Compound & Space group & Case & Functional & Remark & Result \\
\hline
Al$_{2}$MgO$_{4}$ spinel & - & Be$_\text{Mg}$ & hybrid DFT (HSE06) & - & lowest thermodynamically stable charge state 0.00 e \\
gaseous BF(OH2) & - & name: aquafluoroboron & r2SCAN-D4//ωB97X-D3(BJ) & not checked against measurements; the neutral has a lower form; this method's vertical and adiabatic electronic energies are in an impossible order, so at least one is poor & adiabatic electron affinity (anion is a weakly bound complex of fragments) 2.75 eV \\
perovskite BaTiO$_{3}$ with 4 Ba replaced by Pb in a supercell of 8 formula units & - & single SQS cell clamped at its stress-free shape and volume, P42mc space group, pseudocubic setting with a ≤ b ≤ c, one domain, T = 0 K & DFT-LDA & the same calculation in r2SCAN+rVV10 missed its lab check; the cell is polar, so this may be a frozen ferroelectric's response & average static dielectric constant 184; static relative permittivity along the a axis 257; static permittivity in the b direction 257; static dielectric constant along c 37.7 \\
Co diffusion along the Σ = 5 symmetrical [001] tilt boundary on the (310) plane in body-centred cubic Nb & - & - & RPBE & the same calculation in r2SCAN missed its lab check; metastable, as the host can rebuild around the defect & ΔE$_{seg}$ (reference: most stable solute site in bulk Nb, negative = segregation favored) -0.23 eV \\
fluorinated ($\bar{1}$11) surface of monoclinic HfO$_{2}$ with 18.3 F atoms per nm² & - & Co atom (bonded to 5 C and Co; one of 2 alike) of intact adsorbed dicobalt hexacarbonyl tert-butylacetylene, surface coverage 0.76 nm⁻² & HSE06 ΔSCF on r2SCAN+rVV10 geometries & its lab check passed, but had no case like this; the surface is metastable, as it has a lower form; its calibration, in a metal, may not carry over; a bond of the surface opens; less sure, as electrons probably drifted into a level that the hole pulls down; less sure for a transition metal in a compound & Co 2p3/2 binding energy (referenced to the vacuum level of the adsorbate-free surface, calibrated to one measured line) 786.71 eV \\
the reactant complex of the gas-phase protolysis SiCl(CH3)(OH)2 + H2O → SiCl(OH)3 + CH4 & - & singlet & r2SCAN-D4//ωB97X-D3(BJ) & not checked against measurements & H(298 K) − ΣH(free reactants, 298 K) -29.8 kJ/mol \\
SiC & P6$_{3}$mc & oxygen on the carbon sublattice at the C core of a vacancy-type Frank partial, 4H polytype, b = 1/4[0001], line direction ⟨11-20⟩, fault plane (0001), lowest-energy core found, one defect every 12.3 Å along the line & dielectric-dependent r2SCAN hybrid on r2SCAN geometries & the same calculation in r2SCAN missed its lab check in Si & E$_{b}$ to the dislocation (E$_{b}$ > 0 attractive), E$_{F}$ at midgap, q$_{core}$ = +1, q$_{bulk}$ = +2 2.45 eV \\
thermal ALD of Ni2Al3 on Al-terminated Ni2Al3(10-11) from Ni(acac)2, then Al(N(CH3)2)3, then H2 & - & doses: 10 Pa for 2 s then 100 Pa for 10 s then 100 Pa for 10 s, with 5 s purges, acac: acetylacetonate & a mean-field microkinetic model on rev-vdW-DF2 (worse than guessing on published processes) & this model missed its lab check; the precursor already loosens a ligand as it lands; the model has no sink for the precursor's carbon, so any that stays limits growth; saturation is unsure, as dense layers rebuild the surface; no growth of Ni2Al3, with solid C favoured; that may be false, as this functional puts deposition too far uphill & net Al gain per ALD cycle at a substrate temperature of 100 °C 0.00 atoms/nm²; net Ni gain per ALD cycle at a substrate temperature of 100 °C 0.00 atoms/nm²; net Al gain per ALD cycle at a substrate temperature of 200 °C 0.00 atoms/nm²; net Ni gain per ALD cycle at a substrate temperature of 200 °C 0.00 atoms/nm² \\
Pt(CH2CHCH2)2 adsorbed on Si-terminated PtSi(011) (axes b < a < c) precovered with 3.8 CH2CHCH2 per nm² & - & surface cell area 1.58 nm² & optB88-vdW//rev-vdW-DF2 & the same calculation in rev-vdW-DF2 missed its lab check on clean surfaces; the layer rearranges into a higher form than its reference, and a lower one may exist & E$_{ads}$ (negative if bound) -2.79 eV; coverage-induced change in adsorption energy from the clean surface (positive if weaker) 1.15 eV \\
reaction Ta(Cp)* → Ta* + (Cp)* on Si-terminated TaSi2(10-12) precovered with 15.7 Si per nm² & - & surface cell area 1.53 nm² & harmonic transition-state theory on optB88-vdW//rev-vdW-DF2 & the same calculation in rev-vdW-DF2 missed its lab check on clean surfaces' barriers; the surface itself rearranges; the layer rearranges into a lower form than its reference; an adsorbed state may be short-lived; the layer has a lower arrangement that the search missed; the layer is metastable; DFT didn't follow the whole path & log10 of the site-normalized backward rate constant in s⁻¹ at unit coverages, 300 °C -6.1 \\
a Ga dangling bond (backed by three N) with added Cl near the interface of SiO2 on the polar faces of GaN & - & 0.6 Å into the GaN from interface 1, the Ga face, (0001), of GaN against SiO2 & TASK & one site in one model; one charge is only metastable; a lower structure may be missing; the passivant also bonds to other atoms; the same calculation in HSE06 missed its lab check & thermodynamic charge-state transition energy (+2/+1) from the valence band top of GaN -0.88 eV \\
a single Al adatom on Pd(100) & - & - & transition-state theory on r2SCAN+rVV10 with PBEsol's prefactor & this method missed its lab check on barriers; the slab's magnetism may be an artefact & hopping rate per path in the easiest direction at 25 °C 4.2e-08 s⁻¹; hopping rate per path in the easiest direction at 100 °C 0.00050 s⁻¹; hopping rate per path in the easiest direction at 250 °C 22 s⁻¹; hopping rate per path in the easiest direction at 400 °C 8500 s⁻¹ \\
Hf$_{2}$Si$_{2}$O$_{5}$N$_{2}$ with an amorphous structure & - & one H2O molecule, at one cell's bottleneck, in a ring of 2 Hf, 4 Si, 1 N and 5 O atoms, centred 1.72 Å from the nearest atom of the undisturbed glass, closest contact H to O 1.38 Å & r2SCAN+rVV10 & not checked against measurements; a learned potential made the glass; for the intact gas, which may also react with the glass & activation energy of permeability (peak of the lowest-barrier path across the glass, gas-phase reference) 0.92 eV; diffusion barrier (highest point on the lowest-barrier path through the glass, relative to the lowest-energy site) 1.81 eV; change in the permeation barrier due to zero-point motion 0.12 eV \\
wurtzite Ga$_{0.67}$Sc$_{0.33}$N(0001) capacitor with shorted CoAl(110) electrodes & - & 8 cation layers thick, ordered alloy with zigzag minority-cation chains, CsCl-type CoAl strained to match the film, abrupt interfaces, single domain & RPBE on r2SCAN+rVV10 geometries & not checked against measurements; the electrode is strained by up to 6.6% & out-of-plane internal field E$_{int}$ in the film (positive if parallel to the polarization) 3.9 MV/cm \\
O$_{3}$(ads) → O$_{2}$(ads) + O(ads) on Ru(10$\bar{1}$5) with 1.2 nm⁻² of preadsorbed 2,4-dimethylpentadienyl & - & 1.69 nm² cell, dmpd: 2,4-dimethylpentadienyl & optB88-vdW//rev-vdW-DF2 & not checked against measurements; an adsorbed state may be short-lived; it may split as it lands & reaction energy for separately adsorbed reactants and products -3.37 eV \\
an N vacancy near the interface of Al2SiO5 on GaN(0001) & - & 0.8 Å into the GaN from interface 2, the N face, (000-1), of GaN against Al2SiO5, at a site bonded to 3 Ga + 1 Si & DFT (r2SCAN) & one site in one model; shallow levels aren't counted; includes a wider rearrangement of the stack & most stable defect charge state with the Fermi energy at the valence-band maximum of GaN 3 e; stable defect charge state at E$_{F}$ = E$_{C}$ of GaN 1 e \\